Compound	Symmetry	Functional	Result
C3 Gd1 Mo1	Pmmn, no. 59	PBE+U	largest local spin magnetic moment μ_spin 6.880 Bohr magnetons
Ba1 O6 Pb1 Sn2	Pmm2, no. 25	DFT (PBEsol)	V/N 14.0 A^3/atom